Simulation summary

LiBr3·2H2O in #10; DFT-HSE06; calculated bandgap energy: 2.89 eV